According to r²SCAN+U, InCeCl4 (C2/c, #15) has a ΔE_hull of 50 meV atom⁻¹ and a calculated density of 3.31 g/cm3.